{"compound": "α-cristobalite SiO2(101) slab bearing 4.9 single silanols (≡Si-OH) per square nanometer of surface", "system": "band of the umbrella of CH3 bonded to C (mixed with the bend of CH bonded to two C and Ru; C-C stretch of CH bonded to two C and Ru; 2 modes per cell) at the reacting site before the step O-Ru(EtCp)* + N2H4 → O-Ru(NHNH2)* + EtCpH (earlier: Ru(EtCp)(dmpd) binds at O-H and loses dmpd as Hdmpd; dmpd = 2,4-dimethylpentadienyl), 1.6 nm² per periodic cell", "method": "r²SCAN+rVV10", "remark": "such values missed their lab check in r2SCAN+rVV10", "harmonic vibrational frequency (intensity-weighted average) [1/cm]": 1396}